First-principles data

SrAcON (P4/mmm) / r2SCAN meta-GGA / hole mass (in the ab plane) 0.44 m_e / hole mass (along c) 1.9 m_e
InNpCl5 (No. 15) / r²SCAN+rVV10 / distance to the next valence band of its spin 0.00 eV
LaAu2GaAl (No. 119) / r2SCAN meta-GGA / reflectance (450 nm) 49 % / reflectance (550 nm) 56 % / reflectance (633 nm) 60 % / reflectance (650 nm) 59 %
wurtz-kesterite Cu2ZnSiS4 / r²SCAN shifted to the HSE06 gap / refractive index at 589 nm (along b) 2.61 / refractive index at 589 nm (nearly perpendicular to the ab plane) 2.61 / refractive index at 589 nm (at 4° from a) 2.65